Simulation summary

zirconium-lanthanum-boron metallic glass (55 at.% Zr, 25 at.% La and 20 at.% B)
functional: r²SCAN
remark: a learned potential made the glass
volumetric mass density: 6.253 g/cm3
average coordination number Z: 11.5
mean bond length ⟨d⟩: 3.162 Å
formation energy per atom (E_form): -0.0173 eV/atom

a-Al-Mg-Ta-O (cation ratio Al:Mg:Ta = 63:29:8)
functional: r²SCAN
remark: a learned potential made the glass
formation energy per atom (ΔE_f): -3.043 eV/atom

a-Si-La-Ti-O (cation ratio Si:La:Ti = 50:35:15)
functional: r2SCAN+rVV10
remark: a learned potential made the glass
volumetric mass density: 4.204 g/cm3
modulus of elasticity in tension: 83.8 GPa
average cation CN: 5.40
mean bond length ⟨d⟩: 2.103 Å
formation energy per atom (E_form): -3.34 eV/atom

a-Si₂₉.₆Al₁₁O₂₆.₇N₃₂.₇
functional: r²SCAN
remark: a learned potential made the glass
static dielectric constant ε_0: 7.77

amorphous germanium-antimony-tellurium-selenium (27 at.% Ge, 15 at.% Sb, 29 at.% Te and 29 at.% Se)
functional: r2SCAN+rVV10
remark: a learned potential made the glass
volumetric mass density: 5.243 g/cm3
modulus of elasticity in tension: 23.2 GPa
average coordination number Z: 2.75
mean bond length ⟨d⟩: 2.628 Å
formation energy per atom (E_form): -0.0745 eV/atom

amorphous germanium-tellurium-sulfur (13 at.% Ge, 37 at.% Te and 50 at.% S)
functional: r2SCAN with HSE06's shift
remark: a learned potential made the glass
refractive index n at λ = 1550 nm: 3.131

amorphous titanium zirconium oxide (Zr/(Ti+Zr) = 0.15)
functional: r2SCAN+rVV10
remark: a learned potential made the glass
volumetric mass density: 4.223 g/cm3
modulus of elasticity in tension: 124 GPa
average cation CN: 5.88
mean bond length ⟨d⟩: 1.983 Å
formation energy per atom (E_form): -3.35 eV/atom

amorphous silver-germanium-tellurium-sulfur (21 at.% Ag, 23 at.% Ge, 26 at.% Te and 30 at.% S)
functional: r²SCAN
remark: a learned potential made the glass
static dielectric constant ε_0: 16.7

amorphous La50Si43Ta7 oxynitride with 40% N
functional: a learned potential
volumetric mass density: 5.282 g/cm3
atomic number density ρ_0: 67.74 atoms/nm³
average cation coordination: 5.616

a-Si-La-O (cation ratio Si:La = 65:35)
functional: r²SCAN
remark: a learned potential made the glass
static dielectric constant ε_0: 10.0

amorphous N40B34Si16C10 at 3.008 g/cm³
functional: r2SCAN+rVV10
remark: a learned potential made the glass
modulus of elasticity in tension: 349 GPa
mean bond length ⟨d⟩: 1.612 Å
formation energy per atom (E_form): -0.702 eV/atom
P: 6.5 GPa

amorphous B-doped SiO₂ (19 cation % B)
functional: r²SCAN
remark: a learned potential made the glass
static dielectric constant ε_0: 3.59